Calculated properties

Q: What does HSE give for KCN4HO5 in Cc?
A: The calculated least direct gap is 4.54 eV and the calculated band gap with spin-orbit coupling is 4.51 eV.

Task: estimate the HSE result for ThSe2Cl2 in C2/m, No. 12.
Answer: calculated least direct gap 2.03 eV, calculated band gap with spin-orbit coupling 1.88 eV and calculated least direct gap with spin-orbit coupling 2.00 eV

Task: estimate the HSE result for TlK2RbBr6 in R3, No. 146.
Answer: calculated least direct gap 2.99 eV, calculated band gap with spin-orbit coupling 2.81 eV and calculated least direct gap with spin-orbit coupling 2.87 eV

Task: estimate the r2SCAN+U result for Rb4Mn3F10 in I4/mmm.
Answer: calculated least direct gap 4.27 eV

Q: What does HSE give for UHo2K2S6 in C2/m, No. 12 (remark: 4f levels left out)?
A: The calculated least direct gap is 2.83 eV.

Task: estimate the HSE result for C10H24CdCl2N4S2 in P-1, No. 2.
Answer: calculated least direct gap 5.01 eV and calculated band gap with spin-orbit coupling 5.01 eV

As measured, CuGe2P3 (E1, F-43m) has an optical gap of 0.9 eV (powder, 300 K, diffuse reflection). As measured, CuGe2P3 (phase not stated) has a band gap of 0.9 eV (298 K).
Task: estimate the HSE result for CuGe2P3 in Imm2.
Answer: calculated least direct gap 0.60 eV, calculated band gap with spin-orbit coupling 0.33 eV and calculated least direct gap with spin-orbit coupling 0.61 eV

Task: estimate the HSE result for Ba2LaTaO6 in C2/m.
Answer: calculated least direct gap 5.21 eV, calculated band gap with spin-orbit coupling 5.08 eV and calculated least direct gap with spin-orbit coupling 5.21 eV